Relaxed structures from a DFT study of interstitial H near the interface of SiO2 on the polar faces of Al0.25Ga0.75N

They can include metastable forms and reference structures, such as a clean host or a free molecule. Learned potentials proposed many of the starting structures, and made any amorphous part.

A periodic cell (Al40Ga118H13N150O146Si66, charge +1), relaxed in HSE06:
533
Lattice="11.0371 11.4701 0 -11.9201 11.4701 0 0.8757 -0.6175 24.9292" pbc="T T T"
N 2.24 8.848 0.294
Ga 4.087 9.371 0.337
N -2.979 7.173 0.484
N -9.17 8.835 0.453
N 4.646 11.165 0.529
N -3.433 18.664 0.477
N -6.85 11.06 0.6
N -2.074 4.15 0.686
N 3.293 5.728 0.71
N 0.163 6.452 0.694
N -6.052 7.924 0.698
N 5.423 7.903 0.657
N -2.516 15.632 0.696
N -5.683 16.367 0.747
N 5.8 16.352 0.747
N 2.855 17.184 0.729
N -0.278 17.912 0.717
N 7.776 10.323 0.839
N 1.445 11.87 0.846
N -1.1 1.125 0.941
N 1.039 3.393 0.853
N -0.717 9.564 0.851
N -3.69 10.316 0.852
N -10.026 11.884 0.876
N -1.551 12.605 0.938
N -4.694 13.375 0.879
N 6.79 13.366 0.88
N 0.596 14.862 0.864
N -1.155 21.029 0.863
N -7.782 14.166 0.959
N 3.688 14.164 0.952
Ga -3.448 5.402 1.25
Ga 1.922 7.029 1.247
Ga -1.189 7.712 1.235
Ga -7.378 9.296 1.225
Ga -1.615 19.181 1.246
Ga -0.321 4.699 1.334
Ga -4.256 8.506 1.311
Ga 7.207 8.511 1.318
Al -10.412 10.063 1.291
Al 1.054 10.065 1.281
Ga -8.165 12.316 1.327
Ga 3.292 12.331 1.328
Ga -3.892 16.879 1.252
Ga 1.485 18.503 1.274
Ga -2.455 2.39 1.417
Ga 2.791 3.972 1.43
Al 5.012 6.169 1.389
Al 9.494 10.85 1.447
Al -1.992 10.856 1.443
Ga -5.123 11.551 1.358
Ga 6.359 11.556 1.383
Ga -2.908 13.866 1.418
Ga 2.346 15.447 1.435
Ga -0.762 16.168 1.352
Al 4.581 17.638 1.383
Al 0.601 1.65 1.465
Al 0.15 13.121 1.456
Ga -6.008 14.64 1.51
Ga 5.467 14.637 1.508
H 4.218 9.238 2.472
N -3.437 5.448 3.238
N 1.985 7.027 3.239
N -1.197 7.72 3.211
N -7.365 9.226 3.224
N 1.127 9.974 3.193
N -3.88 16.923 3.242
N -1.64 19.189 3.218
N 0.668 21.454 3.207
N 0.633 1.644 3.326
N -0.301 4.694 3.279
N 5.016 6.222 3.29
N -4.312 8.482 3.257
N 7.162 8.481 3.265
N -2.025 10.794 3.313
N 9.444 10.79 3.316
N -5.138 11.557 3.306
N 6.338 11.556 3.317
N -8.185 12.327 3.294
N 3.296 12.319 3.292
N 0.198 13.106 3.319
N -0.745 16.159 3.293
N 4.571 17.686 3.281
N 1.536 18.483 3.259
N 2.815 4.005 3.36
N -2.939 13.877 3.357
N 8.542 13.875 3.355
N -6.005 14.675 3.417
N 5.473 14.672 3.416
N 2.372 15.467 3.366
N 4.143 9.222 3.482
Ga 1.036 3.438 3.947
Ga -2.079 4.213 3.926
Al 3.268 5.752 3.918
Ga 0.168 6.481 3.873
Ga -2.961 7.22 3.895
Al -6.049 7.987 3.867
Al 2.351 8.743 3.946
Ga -0.693 9.499 3.862
Ga -3.813 10.272 3.918
Ga 7.67 10.27 3.938
Ga -6.897 11.019 3.923
Ga -9.961 11.798 3.883
Ga 1.516 11.796 3.888
Ga -1.588 12.593 3.932
Ga 9.892 12.592 3.935
Ga -2.522 15.681 3.932
Al -5.59 16.438 3.929
Al 5.885 16.447 3.923
Al 2.827 17.221 3.914
Ga -0.267 17.95 3.882
Ga -3.39 18.688 3.904
Al 1.95 20.229 3.888
Ga -1.128 20.971 3.868
Al 5.482 7.94 3.961
Ga 4.597 11.077 4
Ga -4.703 13.34 3.974
Ga 6.783 13.352 3.98
Ga -7.793 14.127 3.953
Ga 3.685 14.133 3.957
Ga 0.594 14.904 3.95
N 3.241 5.76 5.817
N 0.197 6.452 5.845
N -2.946 7.246 5.845
N -6.055 8.026 5.776
N 5.438 8.013 5.838
N 2.405 8.735 5.846
N -0.692 9.513 5.806
N -9.975 11.811 5.824
N 1.507 11.807 5.827
N -5.587 16.442 5.822
N 5.892 16.442 5.816
N 2.798 17.226 5.813
N 1.969 20.209 5.811
N -1.138 20.982 5.813
N 1.002 3.445 5.875
N -2.029 4.215 5.869
N -3.847 10.308 5.871
N 7.628 10.307 5.887
N -6.873 11.008 5.885
N 4.609 11.018 5.932
N -1.592 12.582 5.863
N 9.885 12.581 5.866
N -4.721 13.308 5.905
N 6.758 13.308 5.91
N -7.8 14.122 5.888
N 3.679 14.118 5.891
N 0.56 14.912 5.878
N -2.473 15.686 5.874
N -0.248 17.922 5.852
N -3.388 18.717 5.854
Al 1.932 6.974 6.443
Al -7.328 9.254 6.449
Ga -2.04 10.78 6.447
Al 1.494 18.454 6.424
Ga 0.625 1.622 6.474
Ga 2.786 3.958 6.46
Al -0.288 4.697 6.453
Ga -3.392 5.464 6.516
Ga 5.019 6.232 6.532
Ga -1.168 7.744 6.459
Ga -4.297 8.506 6.495
Ga 7.197 8.506 6.532
Al 4.154 9.251 6.483
Ga 1.056 10.036 6.476
Ga 9.443 10.781 6.457
Al -5.147 11.555 6.484
Al 6.34 11.562 6.514
Ga -8.214 12.311 6.48
Ga 3.257 12.319 6.505
Ga 0.181 13.092 6.477
Ga -2.931 13.867 6.458
Ga 8.551 13.869 6.461
Ga -6.016 14.654 6.492
Ga 5.462 14.659 6.494
Ga 2.344 15.432 6.459
Al -0.73 16.166 6.455
Ga -3.833 16.933 6.525
Ga 4.577 17.719 6.5
Ga -1.605 19.214 6.466
Ga 0.623 21.503 6.457
N -0.288 4.667 8.335
N 1.937 6.957 8.336
N -0.73 16.137 8.337
N 1.495 18.432 8.324
N 0.656 1.578 8.414
N 2.816 3.919 8.391
N -1.193 7.771 8.403
N -7.293 9.231 8.36
N 4.187 9.231 8.384
N -10.405 10.094 8.419
N 1.072 10.095 8.43
N -2.031 10.766 8.38
N 9.447 10.766 8.39
N -5.152 11.576 8.376
N 6.33 11.578 8.4
N -8.242 12.355 8.431
N 3.235 12.357 8.448
N 0.216 13.046 8.416
N -2.935 13.854 8.374
N 8.543 13.855 8.376
N -6.048 14.698 8.443
N 5.43 14.698 8.444
N 2.374 15.39 8.389
N -1.635 19.241 8.41
N -3.436 5.443 8.465
N -6.411 6.246 8.49
N 5.066 6.241 8.513
N -4.337 8.481 8.456
N 7.146 8.482 8.484
N -3.879 16.915 8.474
Ga 0.121 6.461 8.942
Ga 2.386 8.759 8.923
Al -7.797 14.146 8.94
Al 3.681 14.15 8.945
Ga -0.315 17.932 8.94
Ga 1.948 20.232 8.913
Ga 1.038 3.39 9.037
Ga -2.055 4.166 9.016
Ga 3.282 5.679 9.044
Ga -3.813 10.282 8.997
Ga 7.671 10.284 9.02
Ga -6.91 11.04 9.019
Ga 4.569 11.043 9.04
Al -9.958 11.839 9.045
Ga -1.604 12.57 8.972
Ga 9.876 12.572 8.975
Ga -4.705 13.378 9.019
Ga 6.775 13.384 9.031
Ga 0.596 14.86 9.036
Ga -2.497 15.634 9.019
Ga 2.842 17.156 9.027
Ga -2.958 7.24 9.101
Al -6.049 8.008 9.145
Ga -0.697 9.537 9.081
Al 1.519 11.841 9.06
Al -5.592 16.418 9.146
Al 5.885 16.424 9.134
Ga -3.394 18.707 9.118
Ga -1.133 21.007 9.082
Al 5.432 8.005 9.167
N -7.829 14.195 10.775
N 3.65 14.198 10.777
N 1.925 20.158 10.848
N -2.039 4.104 10.924
N 0.159 6.486 10.861
N 2.364 8.684 10.851
N -3.777 10.29 10.911
N 7.703 10.292 10.932
N -1.615 12.584 10.871
N 9.863 12.586 10.874
N -2.482 15.575 10.927
N -0.279 17.956 10.863
N 0.995 3.308 10.98
N 3.207 5.721 11.022
N -2.938 7.241 11.039
N -6.942 11.023 11.004
N 4.536 11.022 11.022
N -9.924 11.858 10.993
N 1.557 11.857 11.006
N -4.66 13.383 10.965
N 6.818 13.387 10.976
N 0.554 14.778 10.978
N 2.767 17.194 11.006
N -6.129 8.08 11.132
N -0.646 9.579 11.075
N -5.601 16.399 11.103
N 5.877 16.403 11.094
N -3.377 18.712 11.054
N -1.084 21.05 11.079
Al 1.879 6.95 11.176
N 5.35 8.076 11.151
Al 1.441 18.424 11.169
Ga -0.278 4.671 11.522
Ga -2.041 10.831 11.542
Ga 9.443 10.832 11.548
Ga -5.121 11.58 11.508
Ga 6.358 11.584 11.525
Ga -8.115 12.467 11.485
Ga 3.367 12.474 11.507
Al -2.893 13.837 11.543
Ga -0.719 16.141 11.521
Al 0.552 1.537 11.554
Al -7.529 9.335 11.646
Ga 1.182 10.047 11.573
Ga -10.292 10.051 11.571
Al 0.11 13.009 11.555
Al 8.588 13.84 11.55
Ga -6.094 14.548 11.576
Ga 5.382 14.554 11.573
Ga 2.31 15.365 11.642
Ga 2.752 3.887 11.65
Ga -3.313 5.406 11.657
Ga -1.143 7.737 11.736
Ga -4.255 8.541 11.673
Ga 7.226 8.541 11.692
Al 3.945 9.331 11.655
Ga -3.755 16.874 11.665
Ga -1.578 19.207 11.742
Ga 4.977 6.213 11.808
Ga 4.534 17.691 11.789
O 4.62 13.448 13.024
O -6.835 13.467 13.03
O -8.79 9.742 13.1
O 2.674 9.714 13.1
O 0.235 0.934 13.165
H 2.803 3.775 13.173
O -0.209 12.415 13.167
O -2.607 13.602 13.234
O 8.883 13.605 13.239
H 2.36 15.255 13.164
O -0.098 5.152 13.255
H -0.935 7.85 13.254
O -4.988 11.391 13.276
O 6.497 11.407 13.294
O -0.547 16.61 13.258
H -1.366 19.32 13.261
O -2.784 5.241 13.371
O -3.947 8.914 13.439
O -3.233 16.724 13.382
O 7.526 8.922 13.457
O 4.976 6.053 13.635
O 4.524 17.538 13.615
O -2.398 11.039 13.707
O 9.08 11.043 13.733
Si -1.625 12.55 13.941
Si 9.861 12.551 13.949
Si -3.981 10.406 14.021
Si 7.496 10.414 14.04
Si -1.399 5.238 14.185
Si -1.846 16.701 14.19
Si -6.714 13.741 14.642
Si 4.748 13.74 14.634
O 2.801 19.168 14.637
O 3.274 7.693 14.665
Si -8.479 9.282 14.679
Si 2.988 9.269 14.68
O -5.543 14.882 14.796
O 5.918 14.884 14.761
O -7.086 10.032 14.923
O 4.363 10.058 14.91
Si 4.141 6.351 14.979
Si 3.675 17.831 14.951
O -8.192 14.174 15.135
O 3.273 14.177 15.133
O -1.307 4.006 15.221
O -1.408 6.553 15.166
O -1.771 15.464 15.22
O 2.541 16.691 15.208
O -1.833 18.011 15.179
O 3.004 5.217 15.25
O -0.84 1.46 15.48
O -4.553 10.475 15.543
O -6.311 12.478 15.548
O -1.3 12.92 15.477
O 6.903 10.473 15.557
O 5.158 12.489 15.556
O 1.159 3.232 15.704
O 0.702 14.694 15.661
Si 2.696 3.735 15.824
O 1.841 9.541 15.786
O -9.6 9.573 15.809
Si -6.097 10.912 15.848
Si 5.358 10.919 15.843
Si 2.23 15.216 15.794
O -3.753 5.588 15.876
O -4.169 17.046 15.913
Si -0.408 2.951 16.01
Si -0.859 14.411 15.999
Si -4.798 15.532 16.088
Si 6.66 15.545 16.052
O -6.462 6.571 16.322
O 5.048 6.561 16.349
Si -2.56 6.662 16.274
Si -2.976 18.127 16.295
O -2.878 8.255 16.517
O 8.635 8.254 16.526
O -0.606 9.65 16.623
O -1.007 21.123 16.639
O 7.684 14.488 16.717
O -3.782 14.468 16.756
Si 0.92 9.38 17.124
O 5.467 15.735 17.136
O -5.985 15.727 17.176
Si 0.522 20.88 17.151
Si -2.046 9.384 17.341
Si 9.469 9.387 17.343
O -6.56 10.573 17.349
O 4.867 10.57 17.336
O 3.005 3.761 17.389
O 2.508 15.268 17.362
O -0.872 3.047 17.571
O -2.905 10.731 17.638
O 8.605 10.736 17.618
O -1.291 14.512 17.568
Si 5.123 17.23 17.649
Si 5.588 5.751 17.682
O -2.044 6.167 17.728
O -2.458 17.647 17.753
O 1.024 7.918 17.866
O 0.645 19.425 17.902
Si -2.431 2.966 18.057
Si -2.841 14.423 18.083
O 1.392 10.521 18.196
O -10.066 10.554 18.229
O -4.588 6.273 18.479
O 6.916 6.264 18.518
Si 3.123 4.597 18.741
O 4.381 5.625 18.74
Si 2.659 16.085 18.721
O 3.923 17.1 18.713
O -1.626 8.901 18.834
O 8.397 13.057 18.849
O -2.044 20.39 18.846
O 1.809 5.524 18.925
Si -3.08 5.77 18.907
Si -6.549 11.026 18.898
Si 4.916 11.004 18.887
Si 8.014 11.505 18.937
O -3.022 13.047 18.886
Si -3.487 17.236 18.932
Si -3.462 11.506 18.97
O 1.359 17.018 18.954
O -2.923 4.159 19.052
O -7.451 12.365 19.088
O 4.034 12.351 19.111
O -3.322 15.626 19.075
Si 1.338 7.041 19.218
O -5.034 11.436 19.194
O 6.444 11.369 19.158
Si 0.949 18.55 19.256
Si 1.206 11.091 19.711
O 3.365 3.429 19.82
O -7.035 9.746 19.788
O 4.434 9.713 19.773
Si -10.241 11.092 19.761
O 2.91 14.897 19.774
O 2.567 7.801 19.943
O 1.63 12.636 19.916
O 2.107 1.162 19.994
Si 3.106 13.322 20.036
O 2.191 19.266 19.994
Si -8.335 13.321 20.071
O 0.069 6.858 20.229
Si -1.545 9.825 20.169
Si 9.944 9.858 20.171
O -0.317 10.864 20.155
O 11.182 10.88 20.187
O -2.603 6.489 20.269
O -2.843 10.761 20.272
O 8.648 10.797 20.252
O -2.999 17.954 20.295
O -0.332 18.408 20.263
Si 3.221 9.089 20.649
Si -8.206 9.097 20.706
O -9.356 10.228 20.796
O 2.115 10.256 20.752
Si -1.313 7.107 21.028
Si -1.724 18.622 21.038
O -1.431 8.7 21.303
O -1.912 20.208 21.317
O -7.544 13.356 21.477
O 3.841 13.38 21.474
O 5.341 11.255 22.014
O -6.143 11.191 22.106
O -7.836 8.646 22.231
O 3.546 8.618 22.188
O -1.403 6.44 22.539
Si -6.66 12.62 22.585
Si 4.758 12.655 22.55
O -1.779 17.987 22.567
O 1.395 7.333 23.185
O -5.323 8.628 23.184
O 4.905 15.638 23.246
O -0.006 4.259 23.287
O 2.753 4.771 23.326
O -6.586 15.579 23.274
O -0.452 15.773 23.295
O -4.475 17.739 23.276
O 1.125 18.788 23.266
O -1.262 1.885 23.402
O -2.705 4.049 23.379
O -4.07 6.248 23.411
Si 2.524 8.414 23.442
Ga 6.129 10.564 23.446
O -5.441 13.373 23.355
O -1.73 13.404 23.392
O 5.971 13.381 23.353
O -3.141 15.596 23.411
O 2.319 16.171 23.359
O 1.563 0.873 23.522
O 4.767 6.55 23.462
O 5.901 8.715 23.49
Ga -5.452 10.367 23.539
O 7.871 10.913 23.479
O 1.09 12.41 23.543
O 4.252 18.067 23.549
O -2.731 8.333 23.569
O 8.627 8.334 23.555
O 1.913 9.916 23.587
O -1.137 10.357 23.639
O -3.711 10.905 23.591
Si 2.275 19.85 23.553
Ga 1.158 5.577 23.662
Si -2.518 6.75 23.672
O -9.437 9.869 23.683
O 10.392 10.295 23.672
O 3.672 12.102 23.691
O -7.783 12.153 23.737
Ga -4.894 15.134 23.73
Ga 6.574 15.172 23.727
Ga 0.762 17.046 23.689
Si -2.932 18.227 23.665
Si -1.271 3.434 23.799
Si 4.215 5.057 23.837
Si 6.214 7.162 23.803
Si -1.71 14.946 23.809
Ga -0.174 0.566 23.892
Si -5.319 7.226 23.852
Ga -0.656 12.076 23.887
Si 3.769 16.54 23.859
Si 8.906 9.838 24.01
Si -2.607 9.855 24.013
Si -9.178 11.419 24.048
Si 2.248 11.437 24.017
H 1.94 2.742 24.759
H 0.085 9.054 24.763
H -3.855 12.721 24.785
H 7.645 12.732 24.786
H 1.495 14.225 24.77
H -0.326 20.512 24.773
H -6.826 13.579 24.875
H 4.657 13.576 24.868
